β-Ga2O3 (space group C2/m), Mn on Ga's site, charge 0, spin 2, on the Ga site with 6 O at a mean 2.00 Å, about C1 symmetry, nucleus: Mn with 6 O at 1.92 to 2.21 Å, part of the defect and with the most spin
functional: DD-PBE0 on HSE06 geometries
remark: not checked against measurements
⁵⁵Mn quadrupole coupling constant C$_Q$: -61.0 MHz

ruthenium (space group P6$_3$/mmc, hexagonal), one boron atom captured by a single vacancy
functional: RPBE on rescaled r2SCAN geometries
remark: not checked against measurements
common logarithm of the vacancy content per matrix atom that puts half of the B in B–vacancy complexes at 100 °C: -23.6
common logarithm of the vacancy content per matrix atom that puts half of the B in B–vacancy complexes at 400 °C: -13.9
common logarithm of the vacancy content per matrix atom that puts half of the B in B–vacancy complexes at 800 °C: -9.4

gas-phase reaction P(nPr)Cl2 → PCl2 + nPr
functional: a collision-limit estimate on r2SCAN-D4//PBE0-D3(BJ)
remark: not checked against measurements
upper bound on log10(k∞/s⁻¹) at 200 °C: -8.6
upper bound on log10(k∞/s⁻¹) at 300 °C: -3.7
upper bound on log10(k∞/s⁻¹) at 400 °C: -0.2

the reaction CHCHCHCCH* → CHCHCH* + CHC* on Si-terminated TaSi2(10-12)
functional: r2SCAN+rVV10//rev-vdW-DF2
remark: the same calculation in rev-vdW-DF2 missed its lab check
activation energy (E$_a$) relative to the adsorbed reactant state: 1.35 eV

Si(110), with one H on each top Si atom, etch step (*Si)(*SiH)2SiF + HCl(g) → (*Si)(*SiH)SiClF + *SiH2 (HCl breaking the Si-Si chain bond), 1.25 nm² cell
functional: HSE06-D3(BJ)//r2SCAN+rVV10
remark: its k-points omit Γ, so the gap may be too wide
calculated initial thin-slab band gap including surface states: 2.51 eV
slab HOMO energy vs. vacuum before the reaction step: -5.69 eV
slab LUMO energy vs. vacuum before the reaction step: -3.18 eV
calculated gap between the highest occupied and lowest unoccupied levels of the thin slab at the TS, including surface states: 2.43 eV
calculated energy gap E$_g$ of the thin slab with its surface states after reaction, before product desorption: 2.49 eV

alpha-alumina (space group R$\bar{3}$c, rhombohedral), In dopant on an Al site, charge q = 0, n$_{def}$ = 1×10²⁰ cm⁻³
functional: HSE06 (partly with r2SCAN force constants) + T-matrix and Boltzmann transport
remark: the same calculation in r2SCAN missed its lab check
average phonon-defect scattering rate at 2 THz due to force-constant changes only: 0.16 ns⁻¹
average phonon-defect scattering rate at 3 THz due to force-constant changes only: 0.90 ns⁻¹
average phonon-defect scattering rate at 4 THz due to force-constant changes only: 3.2 ns⁻¹
average phonon-defect scattering rate at 6 THz due to force-constant changes only: 29 ns⁻¹
average phonon-defect scattering rate at 8 THz due to force-constant changes only: 75 ns⁻¹
average phonon-defect scattering rate at 12 THz due to force-constant changes only: 96 ns⁻¹

monoclinic hafnium oxide (space group P2$_1$/c, monoclinic), Ni dopant on a Hf site, charge +1, spin 1/2, about C1 symmetry, nucleus: Hf with 7 O at 2.04 to 2.37 Å, 2.37 Å from the atom with the most spin
functional: PBEsol on HSE06 geometries
remark: hardly checked against measurements for such a metal; a lower, rearranged state exists; the ground state is unsure; the isotropic part lacks core polarization
¹⁷⁷Hf isotropic hyperfine parameter a$_{iso}$: -10.2 MHz
axial part (A∥ − A$_{iso}$)/2 of the ¹⁷⁷Hf hyperfine tensor: -0.25 MHz

IrCl(CO)$_3$(ad) + SiCl$_3$(ad) → Ir(CO)$_3$(ad) + SiCl$_4$(ad) on IrSi(011) (Si termination, b < a < c)
functional: RPBE//rev-vdW-DF2
remark: the surface itself rearranges; only an estimate, as no saddle converged
activation barrier with respect to the separately adsorbed reactants: 1.82 eV

clean Mo(110), full inhibitor layer of pyridine (bound by pyridine → C5H4N* + ½ H2), 1.54 nm² periodic slab, molecular surface concentration 4.6 nm⁻²
functional: optB88-vdW//r2SCAN+rVV10
remark: r2SCAN+rVV10 missed its lab check on layers' densities and losses
mean ΔE$_{rxn}$ per molecule: -1.75 eV
reaction energy of putting back the most weakly held molecule: -1.09 eV

clean (001) surface of C54-TiSi$_2$, reaction RuCpEt(CO)2 → Ru(C5H5)(CO)2* + Et* (RuCpEt(CO)2 = dicarbonyl(cyclopentadienyl)(ethyl)ruthenium), 1.57 nm² surface unit cell
functional: r2SCAN+rVV10
remark: this method missed its lab check on barriers; a higher saddle may lie on the way; includes a rearrangement of the surface; the adsorbed molecule has a nearly broken bond; the slab has a lower form
transition-state energy relative to the adsorbed state: 1.37 eV

decomposition of surface-bound CHNH$_2$ to surface-bound CHNH and hydrogen adatom on Ir(111)
functional: RPBE//rev-vdW-DF2
activation energy (E$_a$) relative to the adsorbed reactant state: 1.20 eV

O interstitial in a TiN(001)/monoclinic HfO$_2$(010)/TiN(001) stack containing 7.5 additional O per nm², 9.4×10¹³ cm⁻² in the outer plane of the electrode at interface 2
functional: DFT (PBEsol)
remark: one site in one model; the defect moves or rebonds away from this site
Bader partial charge of O: -1.23 e